First-principles data

r2SCAN+rVV10 gives the point defect Si<sub>P</sub> in a sheet of CrPO<sub>5</sub> (1 out of 4) a work function Φ of 7.5 eV.
r2SCAN predicts that the point defect V<sub>Au</sub><sup>0</sup> (site 2 of 2) in Au<sub>2</sub>PtY (I-4m2, #119) (36-site supercell, all Δμ = 0 relative to the elemental phases) has an energy of formation of 1.1 eV.
PBEsol gives a (0001) surface slab of HfSi<sub>2</sub> (about 11 Å thick, with niobium in place of the outermost hafnium) an electronic density of states near the Fermi level (within about 0.2 eV) of 0.635 states/eV per atom.
HSE06 predicts that AlAu<sub>2</sub>Ti (Fm-3m, #225) has an electronic density of states near the Fermi level (within about 0.2 eV) of 0.351 states/eV per atom and a Fermi velocity averaged over the Fermi surface of 5.913 10⁵ m/s.